First-principles data

According to PBE0-D3(BJ) on r2SCAN+rVV10 geometries, one Ar atom in LaAlO3 with an amorphous structure (at one cell's lowest site, centred 2.52 Å from the nearest atom of the undisturbed glass, closest contact Ar to O 2.73 Å) (remark: not checked against measurements; a learned potential made the glass) has a solution energy (relative to the free gas, negative if bound) of 0.80 eV.
According to PBEsol on r2SCAN geometries, the Ni_i defect in niobium disilicide in P6222 (remark: not checked against measurements) has a solution energy of Ni relative to bulk Ni of 0.92 eV.
According to PBEsol on r2SCAN geometries, a Bi-for-Ir substitution in IrAl in Pm-3m, cubic (remark: not checked against measurements; may not be converged with the cell's size) has a Bi impurity formation energy, referenced to bulk Bi and bulk Ir of 6.11 eV.
According to DD-PBE0 on r2SCAN geometries, an excess Ru atom in non-crystalline Sc2O3 (charge +2, Fermi level at mid-gap, mean over cells' lowest sites) (remark: not checked against measurements; a learned potential made the glass; the glass settled further in some cells) has a solution energy relative to a free Ru atom of -3.29 eV.
According to DD-PBE0 on r2SCAN geometries, an extra La atom in porous organosilicate dielectric (SiCOH) with 2 CH3 : 3 Si (charge +1, Fermi level at mid-gap, mean over cells' lowest sites) (remark: not checked against measurements; the glass is a bond-switching model) has a solution energy relative to a free La atom of -5.05 eV.
At the PBEsol on rescaled r2SCAN geometries level, the V_Ti–Br complex in titanium disilicide in Cmcm (Br next to 8 Si, including the vacancy's formation, Br taken from HBr with release of H2, removed Ti referred to the pure element) (remark: not checked against measurements) shows a solution energy without ZPE correction of 7.10 eV and an energy of dissolution (r2SCAN ZPVE included) of 7.10 eV.
At the r2SCAN on r2SCAN+rVV10 geometries level, one triplet O2 molecule in Y2Si2O7 with an amorphous structure (at one cell's lowest site, centred 2.4 Å from the nearest atom of the undisturbed glass, closest contact O to Y 2.65 Å) (remark: not checked against measurements; a learned potential made the glass; the search can miss sites where the gas takes an electron or reacts) shows a solution energy (relative to the free gas, negative if bound) of 0.28 eV.
According to r2SCAN meta-GGA, the Zn_Mo defect in trimolybdenum silicide in Pm-3n (rich limits set by the pure elements or spontaneous vacancies, ignoring other compounds) (remark: not checked against measurements) has a solution energy of Zn under Mo-rich conditions, relative to bulk Zn of 1.92 eV and a solution energy of Zn under Si-rich conditions, relative to bulk Zn of 1.48 eV.